Relaxed structures from a DFT study of interstitial Na at the Zn core of the 30° Shockley partial in ZnTe (F-43m)

They can include metastable forms and reference structures, such as a clean host or a free molecule. Learned potentials proposed many of the starting structures, and made any amorphous part.

The defect in the dipole's cell (NaTe288Zn288, charge -1), relaxed in r2SCAN:
577
Lattice="23.1802 -21.2111 1.0321 21.8721 21.2111 -1.1864 0 0 17.2967" pbc="T T T"
Te 11.874 10.113 -0.564
Zn 29.393 11.074 -0.528
Te 29.391 13.698 -0.49
Te 16.929 6.585 -0.391
Te 24.458 6.616 -0.357
Zn 19.426 7.466 -0.356
Zn 26.941 7.517 -0.423
Te 19.412 10.123 -0.381
Te 26.911 10.157 -0.435
Zn 14.382 10.982 -0.448
Zn 21.912 11.012 -0.378
Te 14.41 13.653 -0.431
Zn 24.426 14.566 -0.382
Zn 24.529 3.969 -0.278
Te 21.925 13.664 -0.347
Zn 16.93 14.482 -0.343
Te 24.465 17.21 -0.306
Zn 19.546 18.096 -0.238
Zn 22.228 0.435 -0.082
Zn 14.735 0.343 -0.003
Zn 19.896 -3.096 0.104
Zn 27.411 -3.088 0.138
Te 17.424 -3.984 0.17
Te 32.595 -3.867 0.245
Te 15.007 -7.515 0.356
Zn 32.563 -6.546 0.365
Zn 12.475 -3.078 0.354
Zn 10.018 -6.627 0.591
Te 10.002 -4.021 0.643
Zn 33.214 0.727 0.617
Zn 35.145 -3.078 0.707
Zn 5.097 -3.085 0.813
Te 40.22 -4.068 0.852
Te 42.847 -0.461 0.917
Te 5.184 -0.437 0.933
Zn 2.743 0.465 1.035
Zn 40.403 0.471 1.037
Te 35.514 -0.487 1.115
Te 40.545 3.107 1.191
Zn 5.519 3.98 1.28
Zn 35.631 4.071 1.344
Te 35.675 6.695 1.409
Zn 8.108 7.473 1.484
Te 10.688 2.975 1.566
Te 33.184 3.226 1.59
Zn 30.656 7.594 1.605
Te 30.647 10.215 1.623
Zn 13.171 3.898 1.718
Te 13.151 6.573 1.672
Te 28.199 6.637 1.73
Te 15.649 10.115 1.726
Zn 25.661 11.038 1.734
Zn 28.158 14.587 1.688
Zn 28.269 3.99 1.765
Te 20.702 6.604 1.815
Zn 15.652 7.45 1.758
Zn 23.192 7.492 1.8
Te 23.167 10.14 1.781
Zn 18.155 10.981 1.784
Te 18.185 13.637 1.819
Te 25.663 13.679 1.768
Zn 20.687 14.54 1.824
Te 18.285 3.071 1.875
Te 25.797 3.09 1.888
Zn 20.769 3.953 1.893
Te 20.751 17.193 1.913
Zn 23.256 18.109 1.876
Te 31.1 -0.361 2.007
Zn 11.172 0.3 1.982
Te 23.492 -0.451 2.097
Zn 18.497 0.428 2.092
Zn 25.957 0.447 2.061
Te 16.049 -0.471 2.166
Te 26.156 -18.098 2.289
Zn 21.18 -17.207 2.321
Te 21.169 -3.978 2.276
Te 28.744 -3.947 2.313
Zn 16.166 -3.106 2.336
Zn 23.652 -3.094 2.258
Zn 31.228 -2.982 2.319
Te 21.251 -14.563 2.395
Te 28.755 -14.57 2.406
Zn 23.757 -13.675 2.377
Te 23.777 -11.025 2.397
Zn 18.777 -10.141 2.436
Zn 26.283 -10.144 2.415
Te 18.749 -7.504 2.412
Te 26.275 -7.49 2.376
Zn 21.236 -6.621 2.363
Zn 28.78 -6.605 2.423
Zn 16.291 -13.654 2.482
Te 31.301 -11.061 2.505
Te 16.288 -11.024 2.516
Te 33.82 -7.496 2.549
Zn 13.755 -6.645 2.533
Te 13.715 -4.029 2.484
Zn 33.805 -10.177 2.608
Zn 11.278 -10.143 2.682
Te 11.266 -7.523 2.726
Zn 36.341 -6.68 2.769
Zn 8.811 -3.097 2.848
Te 6.308 -3.995 2.949
Te 36.405 -4.022 2.858
Zn 38.919 -3.128 2.974
Te 8.862 -0.473 3.085
Zn 6.444 0.486 3.087
Zn 44.092 0.459 3.097
Te 39.164 -0.477 3.167
Te 1.493 -0.447 3.186
Zn 36.73 0.497 3.23
Te 6.778 3.115 3.446
Zn 39.339 4.016 3.378
Te 36.854 3.128 3.483
Zn 9.368 3.924 3.64
Zn 34.421 7.571 3.584
Zn 31.923 4.115 3.712
Te 9.353 6.595 3.67
Te 31.92 6.732 3.75
Zn 11.873 7.443 3.815
Te 11.879 10.127 3.76
Zn 29.392 11.077 3.797
Te 29.389 13.702 3.837
Te 14.505 3.051 3.936
Te 16.932 6.594 3.938
Zn 26.939 7.517 3.891
Te 19.417 10.118 3.948
Te 26.91 10.158 3.888
Zn 14.388 10.984 3.883
Zn 21.914 11.012 3.947
Te 14.42 13.65 3.902
Zn 24.429 14.566 3.942
Te 29.507 3.124 3.955
Zn 16.993 3.937 4.018
Zn 24.527 3.976 4.033
Te 24.456 6.62 3.964
Zn 19.43 7.466 3.972
Te 21.929 13.662 3.978
Zn 16.929 14.52 3.977
Te 24.474 17.209 4.018
Zn 29.72 0.487 4.084
Te 22.051 3.082 4.069
Zn 19.518 18.092 4.081
Te 27.258 -0.438 4.227
Zn 22.232 0.44 4.239
Te 12.354 -0.497 4.31
Te 19.771 -0.454 4.266
Zn 14.787 0.423 4.315
Te 24.944 -3.967 4.433
Zn 19.903 -3.096 4.429
Zn 27.44 -3.083 4.443
Te 22.407 -18.104 4.472
Zn 24.927 -17.208 4.458
Te 25 -14.557 4.535
Te 22.505 -7.496 4.528
Zn 25.001 -6.616 4.526
Te 17.434 -3.99 4.498
Te 17.522 -14.557 4.632
Zn 20.017 -13.67 4.567
Zn 27.52 -13.686 4.57
Te 20.027 -11.027 4.592
Te 27.542 -11.024 4.583
Zn 22.524 -10.143 4.559
Te 30.062 -7.487 4.603
Zn 17.49 -6.625 4.578
Te 32.579 -3.889 4.56
Zn 12.456 -3.107 4.636
Zn 30.058 -10.163 4.659
Zn 15.033 -10.149 4.69
Te 15.012 -7.524 4.684
Zn 32.565 -6.572 4.683
Te 12.537 -11.015 4.825
Zn 10.022 -6.643 4.911
Te 10.003 -4.03 4.983
Zn 35.109 -3.132 5
Te 40.184 -4.032 5.103
Zn 5.104 -3.085 5.132
Te 5.196 -0.438 5.241
Te 35.384 -0.455 5.337
Te 42.858 -0.464 5.257
Zn 40.407 0.458 5.323
Zn 10.047 0.304 5.407
Zn 2.754 0.467 5.352
Te 40.56 3.101 5.521
Zn 5.537 3.977 5.62
Zn 35.688 4.09 5.664
Te 35.672 6.705 5.734
Zn 33.168 0.738 5.815
Te 10.586 2.969 5.808
Zn 8.118 7.456 5.842
Te 33.179 3.293 5.902
Zn 30.66 7.585 5.92
Te 30.649 10.208 5.943
Te 13.126 6.523 5.997
Zn 28.148 14.584 6.015
Zn 13.135 3.817 6.052
Zn 28.242 4.01 6.1
Te 20.703 6.604 6.141
Te 28.195 6.648 6.054
Zn 15.627 7.426 6.086
Zn 23.192 7.493 6.124
Te 15.641 10.099 6.055
Te 23.166 10.139 6.107
Zn 18.148 10.976 6.105
Zn 25.658 11.034 6.058
Te 18.183 13.636 6.131
Te 25.657 13.674 6.094
Zn 20.687 14.537 6.148
Te 18.29 3.071 6.201
Te 25.785 3.091 6.207
Zn 20.771 3.955 6.217
Te 20.753 17.19 6.223
Zn 23.261 18.107 6.196
Te 23.506 -0.448 6.411
Te 30.958 -0.433 6.355
Zn 18.497 0.427 6.405
Zn 25.977 0.45 6.363
Te 16.05 -0.465 6.48
Te 26.167 -18.097 6.612
Zn 21.188 -17.204 6.647
Te 21.176 -3.975 6.599
Te 28.74 -3.956 6.642
Zn 16.153 -3.106 6.646
Zn 23.659 -3.092 6.577
Te 21.254 -14.56 6.72
Te 28.761 -14.573 6.737
Zn 23.759 -13.673 6.7
Te 23.778 -11.023 6.721
Zn 26.283 -10.145 6.738
Te 18.752 -7.501 6.739
Te 26.274 -7.49 6.699
Zn 21.24 -6.618 6.686
Zn 28.779 -6.618 6.744
Zn 31.252 -3.091 6.675
Zn 16.298 -13.649 6.806
Te 31.304 -11.071 6.839
Te 16.288 -11.021 6.842
Zn 18.78 -10.138 6.76
Zn 13.751 -6.63 6.847
Te 13.699 -4.014 6.8
Zn 33.805 -10.178 6.933
Te 33.82 -7.496 6.875
Zn 11.279 -10.142 7.004
Te 11.266 -7.522 7.054
Zn 36.338 -6.667 7.081
Te 36.392 -3.996 7.172
Zn 8.772 -3.059 7.155
Zn 38.919 -3.125 7.24
Te 6.291 -4.004 7.277
Te 39.092 -0.464 7.443
Zn 6.485 0.398 7.41
Zn 44.114 0.46 7.417
Te 8.876 -0.505 7.546
Te 1.513 -0.449 7.509
Zn 36.65 0.509 7.513
Zn 39.343 4.019 7.689
Te 6.764 3.062 7.783
Te 36.844 3.129 7.814
Zn 34.423 7.572 7.92
Zn 9.355 3.792 7.986
Te 9.363 6.514 8.012
Zn 31.89 4.12 8.085
Te 31.919 6.731 8.073
Zn 11.862 7.43 8.133
Te 11.875 10.116 8.08
Zn 29.392 11.075 8.117
Zn 26.932 7.523 8.22
Te 26.909 10.161 8.212
Zn 14.381 10.989 8.203
Te 14.409 13.664 8.223
Te 29.391 13.699 8.158
Te 14.491 3.011 8.264
Te 29.483 3.127 8.283
Zn 16.969 3.923 8.334
Te 16.93 6.583 8.259
Te 24.453 6.62 8.288
Zn 19.427 7.465 8.296
Te 19.414 10.121 8.272
Zn 21.913 11.011 8.273
Te 21.927 13.662 8.304
Zn 16.928 14.499 8.289
Zn 24.428 14.564 8.269
Te 24.468 17.208 8.347
Te 22.045 3.079 8.392
Zn 24.517 3.976 8.359
Zn 19.539 18.095 8.39
Te 12.338 -0.551 8.506
Zn 22.22 0.436 8.548
Zn 29.668 0.504 8.491
Te 19.758 -0.455 8.585
Te 27.229 -0.448 8.554
Zn 14.734 0.343 8.646
Zn 19.896 -3.097 8.748
Te 22.414 -18.104 8.797
Zn 24.932 -17.207 8.78
Te 17.423 -3.985 8.816
Te 24.936 -3.973 8.757
Zn 27.43 -3.095 8.775
Te 24.999 -14.556 8.858
Zn 20.016 -13.671 8.89
Zn 27.516 -13.682 8.892
Te 20.025 -11.029 8.916
Te 27.539 -11.022 8.907
Zn 22.523 -10.146 8.883
Te 22.503 -7.5 8.852
Te 30.058 -7.483 8.929
Zn 17.485 -6.62 8.901
Zn 24.999 -6.623 8.851
Te 32.585 -3.903 8.911
Te 17.517 -14.557 8.957
Zn 30.054 -10.155 8.979
Zn 15.031 -10.145 9.015
Te 15.005 -7.518 9.004
Zn 32.566 -6.591 9.013
Zn 12.475 -3.079 9.003
Te 12.535 -11.016 9.149
Zn 10.018 -6.628 9.24
Te 10.002 -4.022 9.293
Zn 35.116 -3.111 9.327
Te 40.204 -4.044 9.362
Zn 5.099 -3.084 9.464
Zn 40.405 0.492 9.546
Te 42.842 -0.459 9.561
Te 5.191 -0.437 9.584
Te 35.355 -0.439 9.657
Zn 2.751 0.466 9.687
Te 40.552 3.114 9.841
Zn 5.522 3.98 9.93
Zn 35.674 4.085 10.008
Te 35.666 6.701 10.067
Zn 8.11 7.472 10.132
Zn 33.142 0.743 10.216
Te 10.689 2.975 10.215
Te 33.163 3.298 10.244
Te 13.152 6.575 10.321
Zn 30.652 7.589 10.251
Te 30.646 10.21 10.263
Zn 28.158 14.587 10.336
Zn 13.172 3.899 10.367
Zn 28.223 4.016 10.449
Te 28.188 6.651 10.377
Zn 15.653 7.45 10.406
Te 15.65 10.117 10.373
Te 23.168 10.138 10.432
Zn 18.154 10.992 10.43
Zn 25.661 11.036 10.386
Te 25.664 13.678 10.419
Te 18.285 3.07 10.523
Te 25.77 3.089 10.529
Zn 20.769 3.952 10.544
Te 20.702 6.603 10.466
Zn 23.192 7.49 10.453
Te 18.179 13.655 10.457
Zn 20.687 14.543 10.47
Zn 23.248 18.109 10.521
Zn 11.173 0.301 10.632
Te 20.737 17.196 10.551
Te 23.472 -0.457 10.725
Te 30.929 -0.437 10.688
Zn 18.497 0.427 10.738
Zn 25.928 0.448 10.683
Te 16.049 -0.472 10.813
Te 26.159 -18.097 10.939
Te 21.165 -3.982 10.92
Zn 23.648 -3.099 10.901
Zn 21.19 -17.202 10.967
Te 21.25 -14.56 11.044
Zn 23.758 -13.676 11.025
Te 23.774 -11.027 11.046
Te 26.267 -7.497 11.026
Zn 21.233 -6.624 11.009
Te 28.718 -3.965 10.973
Zn 16.166 -3.108 10.984
Zn 31.219 -3.094 11.002
Te 28.757 -14.571 11.054
Zn 16.293 -13.655 11.136
Zn 26.281 -10.152 11.064
Zn 18.775 -10.143 11.084
Te 18.746 -7.506 11.06
Zn 28.773 -6.629 11.077
Te 13.715 -4.031 11.133
Te 31.303 -11.062 11.153
Te 16.283 -11.026 11.166
Te 33.825 -7.499 11.204
Zn 13.754 -6.648 11.182
Zn 33.811 -10.185 11.257
Zn 11.279 -10.148 11.332
Te 11.266 -7.528 11.374
Zn 36.339 -6.655 11.414
Te 36.385 -3.966 11.519
Zn 38.989 -3.151 11.472
Zn 8.811 -3.098 11.498
Te 6.308 -3.995 11.6
Te 8.864 -0.473 11.736
Te 39.107 -0.423 11.711
Zn 6.447 0.486 11.739
Zn 44.09 0.465 11.736
Te 1.489 -0.447 11.83
Zn 36.585 0.507 11.894
Zn 39.32 4.002 12.027
Te 6.779 3.114 12.096
Te 36.821 3.126 12.159
Zn 9.37 3.923 12.289
Te 9.353 6.594 12.319
Zn 34.412 7.566 12.259
Te 31.906 6.739 12.396
Te 11.879 10.126 12.411
Zn 29.392 11.075 12.443
Zn 31.879 4.125 12.453
Zn 11.873 7.441 12.465
Te 26.911 10.156 12.539
Zn 14.387 10.983 12.526
Te 14.414 13.657 12.539
Te 29.39 13.7 12.483
Te 14.508 3.05 12.584
Te 29.466 3.124 12.603
Te 16.934 6.593 12.586
Te 24.456 6.616 12.615
Zn 19.431 7.47 12.622
Zn 26.938 7.516 12.556
Te 19.415 10.125 12.594
Zn 21.914 11.014 12.597
Te 21.926 13.665 12.626
Zn 16.92 14.518 12.617
Zn 24.427 14.566 12.591
Te 22.05 3.078 12.72
Zn 16.996 3.936 12.667
Zn 24.527 3.97 12.698
Te 24.465 17.21 12.665
Zn 19.523 18.103 12.723
Zn 29.595 0.495 12.805
Te 19.769 -0.458 12.912
Te 27.162 -0.456 12.859
Zn 22.231 0.435 12.886
Te 12.357 -0.497 12.96
Zn 14.79 0.423 12.965
Te 22.405 -18.103 13.122
Zn 24.927 -17.21 13.108
Te 17.432 -3.994 13.146
Te 24.92 -3.982 13.082
Zn 19.901 -3.1 13.076
Zn 27.411 -3.095 13.111
Te 24.997 -14.56 13.184
Zn 20.007 -13.679 13.216
Zn 27.518 -13.692 13.219
Te 20.018 -11.035 13.241
Te 27.536 -11.033 13.233
Zn 22.516 -10.152 13.208
Te 22.493 -7.506 13.176
Zn 17.488 -6.628 13.227
Zn 24.988 -6.629 13.177
Te 32.515 -3.933 13.241
Te 17.51 -14.57 13.284
Zn 15.03 -10.154 13.344
Zn 30.053 -10.178 13.309
Te 15.01 -7.528 13.333
Te 30.048 -7.505 13.258
Zn 32.554 -6.617 13.343
Zn 12.457 -3.107 13.285
Te 12.533 -11.019 13.477
Zn 10.022 -6.644 13.559
Te 10.004 -4.031 13.631
Te 40.169 -4.014 13.739
Zn 34.961 -3.054 13.675
Zn 5.098 -3.086 13.78
Na 37.685 -1.931 13.846
Te 42.837 -0.457 13.884
Te 5.191 -0.439 13.889
Zn 40.382 0.453 13.949
Te 35.147 -0.36 13.999
Zn 2.748 0.466 14
Zn 10.049 0.303 14.057
Te 40.539 3.09 14.17
Zn 5.536 3.975 14.27
Zn 35.59 4.064 14.361
Te 35.661 6.688 14.395
Te 10.587 2.968 14.457
Te 33.124 3.243 14.546
Zn 8.117 7.454 14.492
Te 13.127 6.522 14.646
Zn 30.654 7.591 14.581
Te 30.647 10.214 14.589
Zn 13.136 3.816 14.701
Te 28.196 6.636 14.708
Zn 15.628 7.426 14.732
Te 15.641 10.1 14.698
Zn 25.659 11.033 14.709
Te 25.657 13.673 14.742
Zn 28.149 14.581 14.663
Zn 28.26 3.99 14.807
Te 20.705 6.603 14.789
Zn 23.195 7.49 14.777
Te 23.167 10.137 14.755
Zn 18.145 10.984 14.751
Te 18.175 13.649 14.776
Zn 20.684 14.541 14.795
Zn 23.25 18.109 14.844
Te 30.814 -0.461 14.926
Te 18.293 3.07 14.852
Te 25.79 3.086 14.866
Zn 20.776 3.953 14.871
Te 20.737 17.195 14.873
Zn 25.954 0.443 15.038
Te 16.055 -0.465 15.13
Te 23.486 -0.455 15.066
Zn 18.503 0.426 15.057
Te 21.166 -3.982 15.249
Zn 23.648 -3.098 15.232
Te 26.165 -18.099 15.262
Zn 21.171 -17.212 15.294
Zn 23.75 -13.683 15.348
Te 26.256 -7.508 15.349
Zn 21.233 -6.625 15.336
Te 28.693 -3.986 15.3
Zn 16.155 -3.106 15.295
Zn 31.174 -3.051 15.344
Te 21.243 -14.569 15.368
Te 28.76 -14.576 15.386
Te 23.768 -11.034 15.37
Zn 26.273 -10.159 15.387
Zn 18.773 -10.146 15.411
Te 18.746 -7.508 15.388
Zn 28.757 -6.635 15.402
Te 13.701 -4.013 15.449
Zn 16.281 -13.664 15.464
Te 31.303 -11.074 15.49
Te 16.284 -11.032 15.493
Te 33.818 -7.5 15.535
Zn 13.752 -6.63 15.496
Zn 33.804 -10.183 15.588
Zn 33.05 0.775 15.569
Zn 11.278 -10.14 15.657
Te 11.266 -7.52 15.702
Zn 36.339 -6.68 15.725
Te 36.39 -4.002 15.824
Zn 8.771 -3.06 15.802
Te 6.289 -4.006 15.923
Zn 39.012 -3.203 16.052
Te 39.139 -0.478 16.128
Zn 6.482 0.397 16.058
Zn 44.093 0.462 16.06
Te 8.873 -0.506 16.193
Te 1.496 -0.447 16.152
Zn 36.61 0.415 16.194
Zn 39.292 3.989 16.344
Te 6.763 3.061 16.432
Te 36.815 3.074 16.46
Zn 9.354 3.791 16.634
Zn 34.411 7.577 16.574
Te 9.361 6.513 16.661
Te 31.91 6.758 16.729
Zn 31.967 4.145 16.754
Zn 11.861 7.428 16.782
Te 14.492 3.011 16.912
Te 29.541 3.087 16.935
Te 22.052 3.078 17.046
Zn 16.969 3.923 16.982
Te 12.338 -0.55 17.153
Te 19.763 -0.454 17.241
Te 27.204 -0.45 17.22
Zn 29.685 0.411 17.153
Te 22.405 -18.104 17.443
Zn 24.926 -17.209 17.427
Te 24.922 -3.981 17.41
Te 24.996 -14.558 17.506
Zn 20.005 -13.684 17.54
Zn 27.514 -13.682 17.54
Zn 22.516 -10.153 17.533
Te 22.495 -7.507 17.502
Zn 24.991 -6.628 17.503
Te 17.51 -14.579 17.606
Te 20.02 -11.039 17.566
Te 27.539 -11.022 17.555
Zn 30.054 -10.149 17.629
Te 30.063 -7.479 17.577
Zn 17.486 -6.619 17.551
Zn 15.032 -10.142 17.664
Te 12.538 -11.009 17.799
